Calculated properties

Calculations on an N dangling bond (backed by two Si) with Se in place of the N near the interface of SiO2 on Si3N4 (6.0 Å into the amorphous Si3N4 from interface 2) with TASK (remark: one site in one model; the glass itself may hold the carrier; the same calculation in HSE06 missed its lab check) yield a (+1/0) charge transition level above the a-Si3N4 VBM of 0.00 eV.